Calculated properties

DD-PBE0 on HSE06 geometries gives the F_O–N_O pair in theta-Al2O3 (q = +1, S = 1/2, 3-fold and 3-fold coordinated O sites with mean Al–O distances of 1.83 and 1.79 Å, approximate C1 symmetry) a net spin on all the Al atoms of 0.00 electrons, a net spin on all the F atoms of 0.00 electrons, a net spin on all the N atoms of 0.87 electrons and a net spin on all the O atoms of 0.13 electrons.